With r2SCAN, we obtain for orthorhombic KO$_3$Sb in #63 a density of 5.10 g/cm3, an energy relative to competing phases of 48 meV per atom and a cohesive energy E$_c$ of 4.12 eV atom⁻¹. Calculations on monoclinic Be$_7$Si$_2$Ti$_3$ in #5 (spin-orbit: if heavy) with r2SCAN yield a ρ$_{ph}$(300 K) along the best-conducting direction (r2SCAN, SOC-corrected where applicable) of 30.89 micro-ohm cm, a resistivity anisotropy ρ$_{max}$/ρ$_{min}$ (r2SCAN, with any spin-orbit correction) of 1.35, an electrical resistivity due to phonon scattering at 77 K in the Ziman approximation, using r2SCAN with any correction for spin-orbit interaction of 1.77 micro-ohm cm, a relative temperature coefficient of the electron-phonon resistivity, d(ln ρ)/dT, at 300 K of 0.472 % per K, a τ$_{Drude}$ (300 K, r2SCAN, SOC-corrected where applicable) of 56.1 fs and an unscreened free-carrier plasma energy (r2SCAN meta-GGA, any SOC correction included) of 1.55 eV. Calculations on rhombohedral GeSiTe$_3$ in #160 with r2SCAN+rVV10 yield a modulus of elasticity in shear of 13 GPa and a Young's modulus of 35 GPa. With r2SCAN+rVV10, we obtain for monoclinic Ir$_2$Ni$_2$Rh in #12 (wavelength: 633, thickness: 10) a ⟨σ$_{abs}$⟩/V over the 400–700 nm band for a small sphere in H₂O of 7.9 μm² per μm³, a ⟨σ$_{abs}$⟩/V over the 700–1350 nm band for a small sphere in H₂O of 1.8 μm² per μm³ and an imaginary part of the interband dielectric function averaged over 800–2500 nm of 106.7. Calculations on CsTlCdTe2Se in Cc with r2SCAN+rVV10 yield a formation energy per atom of -0.7 eV atom⁻¹. With r2SCAN, we obtain for trigonal Cd$_9$Ni$_{20}$ in #150 a density of 8.94 g/cm3, an energy relative to competing phases of 86 meV per atom, a cohesive energy E$_c$ of 3.47 eV atom⁻¹ and an electronic density of states at the Fermi level N(E$_F$) of 0.89 per eV per atom. With HSEsol, we obtain for monoclinic Be$_4$HgTe$_5$ in #4 a net magnetization of 0.0 Bohr magnetons per atom. In the lab, AlB2 (P6/mmm) shows a Young's modulus of 412 GPa. With PBEsol, we obtain for AlB2 in P6/mmm a modulus of elasticity in shear of 124 GPa and a Young's modulus of 305 GPa. With Meep, on r2SCAN, we obtain for tetragonal NOsW$_2$ in #129 an extinction ratio of the wire-grid polariser at a wavelength of 365 nm of 43.9 dB and a transmittance of the wire-grid polariser at a wavelength of 365 nm of 62 %. Calculations on Co2InP in Pmmn with PBEsol yield a density of 8.02 g/cm3, an energy relative to competing phases of 23 meV per atom and an electronic density of states at the Fermi level N(E$_F$) of 0.42 per eV per atom. Calculations on orthorhombic MgO$_4$Se in #63 with HSEsol yield a calculated energy band gap of 5.5 eV. With r2SCAN+rVV10, we obtain for orthorhombic AsGaMgTe in #29 an average volume per atom of 27 Å³ per atom.